Calculated properties

compound  space group  functional  result  experimental value
Mn2 O4 Pb1  Ama2, #40  r2SCAN+U+rVV10  density 7.33 g/cm³  -
Al1 La2 Mg3  R-3m, #166  r²SCAN  density 3.95 g/cm³; energy above competing phases 14 meV/atom; cohesive energy 3.01 eV/atom; states at Fermi level 0.66 per eV per atom  -
Ti4Nb3Sn  Im-3m  GGA-PBE  density 6.89 g/cm³; energy above competing phases 76 meV/atom; cohesive energy 5.73 eV/atom; states at Fermi level 1.70 per eV per atom  -
K4 Sn1  Im-3m, #229  r2SCAN+rVV10  density 1.56 g/cm³; cohesive energy 1.49 eV/atom; states at Fermi level 0.157 per eV per atom  -
Cd1 Eu1 Si1  P6_3mc, #186  r²SCAN  density 6.77 g/cm³; cohesive energy 3.10 eV/atom; states at Fermi level 0.16 per eV per atom  -
Cs1 F4 Sc1  P4/mmm, #123  r²SCAN  density 3.78 g/cm³; cohesive energy 5.26 eV/atom  -
Ba3 Lu2 O6  Pmmn, #59  r²SCAN  density 7.19 g/cm³; energy above competing phases 52 meV/atom; cohesive energy 6.13 eV/atom  -
Fe1 O6 Os1 Sr2  P4/mmm, #123  r2SCAN+U  density 7.01 g/cm³; energy above competing phases 48 meV/atom  -
Ba1 In2 P2  P6_3/mmc, #194  GGA-PBE  density 4.98 g/cm³; energy above competing phases -20 meV/atom; cohesive energy 3.30 eV/atom; states at Fermi level 0.00 per eV per atom  -
Cl2 Cs1 I2 Lu1  P2/c, #13  r2SCAN+rVV10  density 4.24 g/cm³; energy above competing phases 37 meV/atom; cohesive energy 3.91 eV/atom  -
Cd2 Lu3 Mg2 Y1  P-4m2, #115  r²SCAN  density 7.29 g/cm³; energy above competing phases 9 meV/atom; cohesive energy 3.03 eV/atom; states at Fermi level 0.84 per eV per atom  -
Cs5 Gd1 O4  I-4, #82  GGA-PBE  density 4.07 g/cm³; energy above competing phases 27 meV/atom; cohesive energy 3.57 eV/atom  -
YPt4Cd  F-43m  r²SCAN  density 15.07 g/cm³; energy above competing phases -41 meV/atom; cohesive energy 5.53 eV/atom; states at Fermi level 0.33 per eV per atom  -
IrSn  C2/m  GGA-PBE  density 13.28 g/cm³; energy above competing phases 44 meV/atom; cohesive energy 5.41 eV/atom; states at Fermi level 0.41 per eV per atom  -
Ba1 Ge2 P2  I4_1/amd, #141  r²SCAN  density 4.58 g/cm³; energy above competing phases 92 meV/atom; cohesive energy 3.85 eV/atom  Ba1 Ge2 P2 (P42mc): density = 4.6 g/cm³ (single crystal, measured density)
Cs2 Pt1 S2  Immm, #71  GGA-PBE  density 5.82 g/cm³; energy above competing phases -46 meV/atom; cohesive energy 3.53 eV/atom  -
GaAlN2  Pna21  GGA-PBE  density 4.63 g/cm³; energy above competing phases 0 meV/atom; cohesive energy 5.06 eV/atom  -
O2 Pd1  P4_2/mnm, #136  GGA-PBE  density 6.91 g/cm³; energy above competing phases 72 meV/atom; cohesive energy 3.61 eV/atom; states at Fermi level 0.90 per eV per atom  density = 7.44 g/cm³ (rutile, powder, pycnometric)
Os2 Re1 Si3 Ta3  Ima2, #46  GGA-PBE  density 14.70 g/cm³; energy above competing phases 23 meV/atom; cohesive energy 7.48 eV/atom; states at Fermi level 0.72 per eV per atom  -
B5 C1 Ta4  Cmcm, #63  r²SCAN  density 13.17 g/cm³; energy above competing phases 29 meV/atom; cohesive energy 7.77 eV/atom; states at Fermi level 0.25 per eV per atom  -
orthorhombic LaTaO4  -  GGA-PBEsol  density 7.88 g/cm³  -
Mn1 O6 Ti1 W1  P4_2nm, #102  r2SCAN+U  density 6.34 g/cm³; energy above competing phases 53 meV/atom  -
Bi2 O4 Sr1  P4/mmm, #123  r2SCAN+rVV10  density 6.50 g/cm³; energy above competing phases 111 meV/atom; cohesive energy 4.43 eV/atom  Bi2 O4 Sr1 (C2/m): density = 7.392 g/cm³ (from XRD lattice parameters)
Cu2 Mn5 O12  P-1, #2  GGA-PBE  density 4.85 g/cm³; energy above competing phases 28 meV/atom; cohesive energy 4.79 eV/atom  -
Li5Ni3O8  Cm  r²SCAN  density 4.45 g/cm³; energy above competing phases 34 meV/atom; cohesive energy 4.40 eV/atom  -
I3 O1 W1  P4_2/mnm, #136  r2SCAN+rVV10  density 6.58 g/cm³; energy above competing phases -34 meV/atom; cohesive energy 3.90 eV/atom  -
Mg1 O2 Rb2  Ibam, #72  r2SCAN+rVV10  density 4.07 g/cm³; energy above competing phases 10 meV/atom; cohesive energy 3.72 eV/atom  -
CdMn2O4  I41/amd  r²SCAN  density 5.70 g/cm³; energy above competing phases -17 meV/atom; cohesive energy 4.57 eV/atom  -
F14 Li2 O1 Ti2 W1  C2, #5  r2SCAN+rVV10  density 3.98 g/cm³; energy above competing phases -10 meV/atom; cohesive energy 5.20 eV/atom  -
Bi1 F5  Pmmn, #59  r2SCAN+D4  density 5.77 g/cm³  Bi1 F5 (tetragonal, I4/m): density = 5.4 g/cm³
Au4 Mg5 Sc1  P4/m, #83  r²SCAN  density 8.52 g/cm³; energy above competing phases 45 meV/atom; cohesive energy 3.20 eV/atom; states at Fermi level 0.33 per eV per atom  -
C4 Mg1 Sr1  P4_2/nnm, #134  r²SCAN  density 2.09 g/cm³; energy above competing phases 225 meV/atom; cohesive energy 5.52 eV/atom  -